Computed values

We ran hybrid DFT (HSE06) on F on O's site in amorphous InGaZnO4 of low density (5.24 g/cm³) (at an O site originally bonded to Ga at 1.82 Å, Zn at 1.90 Å, In at 2.11 Å, Fermi level at the conduction band minimum, against ½F2 and ½O2) (remark: a learned potential made the glass; not checked against measurements; one site in one model; in a larger cell the conduction band may take its electrons) and found that its formation energy in charge state -1 is -0.11 eV. When CH2CHCO adsorbed on Ru(0001) is calculated with rev-vdW-DF2 (remark: this method missed its lab check; some starts fell apart, so it may be short-lived), the energy of formation from CH4(g), H2O(g) and H2(g) is 2.42 eV.